DFT results

At the DFT (r2SCAN) level, monoclinic K₃Rh(C₂O₄)₂Cl₂·4H₂O [C2/m, #12] shows a ΔE(VB1–VB2) of 0.01 eV.